Computed values

1. Na₆O₅AsBr [F4̄3m]: DFT (r2SCAN) formation energy from the elements -1.74 eV per atom
2. Li4YTaO6 [C2]: DFT (r2SCAN) formation energy from the elements -2.81 eV per atom
3. In₉Au₁₁ [C2/m]: DFT (r2SCAN) formation energy from the elements -0.21 eV per atom
4. AuAg₄Pd₇ [P1̄]: DFT (r2SCAN) formation energy from the elements -0.06 eV per atom
5. Ga₂PdY₅ [Pbam]: DFT (r2SCAN) formation energy from the elements -0.59 eV per atom
6. BiAg₂LaO₂S₂ [P4mm]: DFT (r2SCAN) formation energy from the elements -1.46 eV per atom
7. IrScNa₂O₆ [I4/m]: DFT (r2SCAN) formation energy from the elements -1.83 eV per atom
8. Cs3Rb2InCl6 [C2/m]: r2SCAN+rVV10 formation energy from the elements -2.06 eV per atom
9. orthorhombic MnErO₃: r2SCAN+U formation energy from the elements -3.08 eV per atom
10. BaInSn [Imm2]: DFT (r2SCAN) formation energy from the elements -0.67 eV per atom
11. Mn₃CoLi₂O₈ [R3̄m]: r2SCAN+U formation energy from the elements -1.94 eV per atom
12. Ni₈MgCa₃ [R3m]: DFT (r2SCAN) formation energy from the elements -0.13 eV per atom
13. MoNpCd₂O₈ [Cmmm]: r2SCAN+U formation energy from the elements -2.05 eV per atom
14. V4AlSn [P4/mmm]: DFT (r2SCAN) formation energy from the elements -0.18 eV per atom
15. SrAc2HfO6 [R3]: DFT (r2SCAN) formation energy from the elements -3.57 eV per atom
16. Ni₂CoCa₂As₃ [Immm]: DFT (r2SCAN) formation energy from the elements -0.73 eV per atom